First-principles data

DFT-r2SCAN gives an O atom (bonded to 2 Ga and 1 Zn; 2.81 Å from the defect) at an O vacancy holding one H (charge +1; as H on metal; the missing O was bonded to 1 In and 3 Ga; nearest metals Ga at 2.0 Å, Ga at 2.3 Å, Ga at 2.4 Å, In at 2.5 Å and Ga at 3.7 Å) in amorphous InGaZnO4 (remark: such values missed their lab check; a learned potential made the glass) a quadrupole coupling C_Q of ¹⁷O of 5.36 MHz and a field-gradient asymmetry η of 0.43. RPBE//rev-vdW-DF2 gives the surface step Ta(CH₂)(ads) → Ta(ads) + CH₂(ads) on Al₃Ta(110) with Al termination (remark: the saddle has no imaginary mode on a rigid slab) an activation barrier from the adsorbed reactant of 1.50 eV. r2SCAN+rVV10//rev-vdW-DF2 predicts that the loss of one H atom from adsorbed CH₂CHCHCH₂O to the Rh(211) surface, leaving CH₂CHCHCHO* and H* (remark: the same calculation in rev-vdW-DF2 missed its lab check; the slab's lower magnetic state isn't used) has an activation barrier from the adsorbed reactant of 0.41 eV. HSE06-D3(BJ)//r2SCAN+rVV10 predicts that the reaction GaCH3(g) + H* → GaH(CH3)* (insertion in a surface bond) at a surface Ga atom on H-passivated GaN(0001) (H on 3 of every 4 surface atoms, 1.05 nm² slab cell) (remark: not checked against measurements) has an adsorption energy before reaction (negative if bound) of -2.51 eV. r2SCAN-D4//ωB97X-D3(BJ) predicts that gaseous CrOF4 (name: tetrafluorooxochromium) (remark: not checked against measurements) has a vertical electron affinity of 4.36 eV, an adiabatic electron affinity of 4.80 eV and an anion vertical detachment energy of 5.01 eV. DFT-r2SCAN predicts that interstitial O next to interstitial O in beta-Si3N4 (P63/m) (charge 0, on the N site with 3 Si at 1.73 to 1.74 Å) has a Bader charge of N (mean over 2 atoms 2.9 Å from the defect's centre) of -2.27 e, a Bader charge of N (mean over 2 atoms 3.1 Å from the defect's centre) of -2.30 e, a Bader charge of Si (one atom 3.2 Å from the defect's centre) of 3.08 e, a Bader charge of N (one atom 3.3 Å from the defect's centre) of -2.29 e, a Bader charge of N (one atom 3.5 Å from the defect's centre) of -2.32 e and a Bader charge of N (one atom 3.6 Å from the defect's centre) of -2.30 e. r2SCAN+rVV10//rev-vdW-DF2 gives the reaction SiClCH2CHCH2* → SiCH2CHCH2* + Cl* on Si-terminated MnP-type RhSi(011) (axes b < a < c) (remark: the same calculation in rev-vdW-DF2 missed its lab check) an activation barrier from the adsorbed reactant of 0.34 eV. RPBE on r2SCAN geometries gives vacancy-assisted Al migration in Mo (molybdenum) (Im-3m, no. 229) (replacing molybdenum, with a molybdenum-site vacancy as its partner) (remark: not checked against measurements) a migration barrier (in all three dimensions) of 1.31 eV, a top of the highest hop in which the guest moves (above the lowest guest-vacancy pair) of 0.63 eV and a solute-vacancy binding energy (positive if they attract) of 0.06 eV. DFT-PBEsol gives (Zn, Si) co-doped layered hexagonal GaN with 4.17% Zn and 4.17% Si on the cation sites, layers held flat (unstressed, disorder represented by a single Ga₄₄Zn₂Si₂N₄₈ quasirandom cell) (remark: not checked against measurements) a lattice constant a of 3.299 Å and a lattice constant c of 4.710 Å. RPBE gives Al at the Σ7 (111) twist grain boundary in fcc Cu (solute coverage 0.86 atoms/nm²) (remark: the same calculation in r2SCAN missed its lab check) a segregation energy from its most stable site in bulk Cu (negative if bound) (most stable site) of -0.05 eV. r2SCAN ΔSCF on HSE06 geometries gives a Si atom (bonded to 4 O at 1.61 to 1.66 Å; 0.5 Å into the amorphous La2O3 from the interface) in a stack of amorphous La2O3 on amorphous SiO2 (remark: atoms' shifts narrowly missed their lab check; one small model of the interface; the frozen core made Si's shifts 12% too large in test molecules; includes this model's interface dipole) a core-level Si 2p binding-energy shift (relative to the mean line inside the amorphous SiO2) of -1.72 eV. RPBE gives off-center substitutional N at the Ni site in Al₃Ni₅ (Cmmm, no. 65) (Ni(4h), setting with a < b) (remark: not checked against measurements) a formation energy relative to that of N's most stable site (extreme Ni-rich limit, where a native defect costs no energy) of 0.33 eV, a formation energy relative to that of N's most stable site (extreme Al-rich limit, where a native defect costs no energy) of 0.01 eV and a formation energy relative to that of N's most stable site (chemical potentials midway between their two extremes) of 0.17 eV. transition-state theory with Eckart tunneling on ωB97M-V//ωB97X-D3(BJ) gives the gas-phase reaction MoOF4 + SiH(OSiH3)3 → MoH(OSi(OSiH3)3)F4 (second reactant: a molecular model of a hydride; surface modeled: silica) (remark: not checked against measurements) a log10 of the reaction probability per collision (100 °C, high-pressure limit) of -23.0, a log10 of the reaction probability per collision (200 °C, high-pressure limit) of -19.4, a log10 of the reaction probability per collision (300 °C, high-pressure limit) of -17.0 and a log10 of the reaction probability per collision (400 °C, high-pressure limit) of -15.4. PBE0-D3(BJ)//ωB97X-D3(BJ) gives the gas-phase electron-impact dissociative ionization AlFBr₂ + e⁻ → Br⁺ + AlFBr + 2e⁻ (remark: not checked against measurements) a thermochemical threshold energy at 0 K of 15.88 eV. ωB97M-V/SMD//B3LYP-D4 gives aqueous Si-O scission with F⁻ as the etching species (SiF₃-OSiH₃ cluster for SiO₂) (3 additional explicit H₂O, etchant at 1 mol L⁻¹, associative reaction path) (remark: this method missed its lab check) a Gibbs energy of the fourth transition state relative to the separated reactants (Si-O breaks, 25 °C) of -4.2 kJ/mol and a Gibbs energy of the product complex relative to the separated reactants (25 °C) of -23.9 kJ/mol. CCSD(T)//ωB97X-D3(BJ) gives the gas-phase dissociative electron attachment e⁻ + Si(vinyl)Cl2 → SiCl2⁻ + C2H3 (remark: not checked against measurements) a thermochemical threshold energy at 0 K of 1.19 eV. r2SCAN+rVV10//rev-vdW-DF2 gives NH* → H* + N* on Al-terminated Al₃Ti(110) (remark: not checked against measurements) a reaction energy (each species adsorbed separately) of 0.50 eV. DFT-PBEsol predicts that Ru₅Si₃ (Pbam, no. 55) (r²SCAN geometry, c < a < b setting) has a ballistic conductance per area (across the (001) plane) of 0.642 ×10¹⁵ S/m², a ballistic conductance per area (across the (100) plane) of 0.426 ×10¹⁵ S/m², a ballistic conductance per area (across the (010) plane) of 0.395 ×10¹⁵ S/m², a ballistic conductance per area (across the (110) plane) of 0.416 ×10¹⁵ S/m², a ballistic conductance per area (across the (101) plane) of 0.588 ×10¹⁵ S/m² and a ballistic conductance per area (across the (011) plane) of 0.618 ×10¹⁵ S/m². RPBE//r2SCAN+rVV10 gives the reaction O-H* + HfCp(NMe2)3 → O-Hf(C5H5)(NMe2)2* + HNMe2 (first ligand exchange) on hydroxylated monoclinic ZrO2(001), with 7.5 bridging OH per nm² (1.07 nm² supercell) (remark: not checked against measurements; includes a rearrangement after desorption) a desorption energy of the gaseous product of -0.18 eV. DFT-HSE06 predicts that N on O's site in wurtzite ZnO (P63mc) (net spin 2 μB at charge +1 and 1 μB at charge 0) (remark: one charge is never the lowest (negative U); from an extrapolated curve; such barriers missed their lab check, and real ones can be far lower) has a classical capture barrier from the configuration-coordinate curves (electron capture at charge +1) of 0.41 eV. HSE06 on r2SCAN+rVV10 geometries predicts that HfO₂ in the tetragonal P42/nmc structure with Y replacing 18.8% of the cations, charge-balanced by vacancies on 4.69% of the O sites (unstressed, disorder represented by a single Hf₂₆Y₆O₆₁ quasirandom cell) (remark: not checked against measurements; the polar phase is strongly distorted; the tetragonal cell is distorted, and is tetragonal only on average; nearer to cubic than to tetragonal) has a highest filled level relative to the polar Pca21 phase's (aligned at the anions) of 0.05 eV and a lowest empty level relative to the polar Pca21 phase's (aligned at the anions) of 0.36 eV. HSE06 ΔSCF on r2SCAN geometries gives an O atom (neighbours Zn at 1.95 Å (which has 4 O), Ga at 2.06 Å (5 O), In at 2.10 Å (5 O), In at 2.34 Å (6 O)) in amorphous In-Ga-Zn oxide (In:Ga:Zn = 5:1:3) (defect-free, quenched sample 4) (remark: not checked against measurements; a learned potential made the glass) a core-level O 1s binding-energy shift (relative to its element's mean in the defect-free film) of 0.14 eV. DFT-HSE06 predicts that wurtzite-type Al₀.₆₇Sc₀.₃₃N with indium substituted on 16.7% of the cation sites (unstressed, disorder represented by a single Al₂₄Sc₁₆In₈N₄₈ quasirandom cell) (remark: not checked against measurements) has a lattice constant a of 3.326 Å and a lattice constant c of 5.142 Å. B3LYP-D4/C-PCM with no outer waters gives the triply charged cation [Au(NH₃)(H₂O)₃]³⁺ in water (square planar, S = 0) a O-H bond length of the most positive H of 0.982 Å, a zero-point energy of 310.0 kJ/mol and a coordination number of Au of 4.